Formula  Symmetry  Case  Method  Remark  ΔE<sub>sub</sub> [eV]
IrGe<sub>4</sub>  P3<sub>1</sub>21  tantalum replacing germanium (Ta<sub>Ge</sub>) (site 2 of 3), 1 in 24  r2SCAN+D3(BJ)  -  0.75
Mg<sub>2</sub>Zn<sub>5</sub>S<sub>7</sub>  R3m  cadmium replacing magnesium (Cd<sub>Mg</sub>) (site 2 of 2), 1 in 6  rev-vdW-DF2  doubtful: it includes the strain energy of another functional's geometry  1.81
K<sub>3</sub>YCl<sub>6</sub>  R-3  fluorine replacing chlorine (F<sub>Cl</sub>), 1 in 18  SCAN+rVV10  doubtful: it includes the strain energy of another functional's geometry  -1.95
Zr3GaN2  P63/mmc  C substituting for N, 1 in 12  PET-MAD-S 1.6 (machine-learned potential)  -  1.46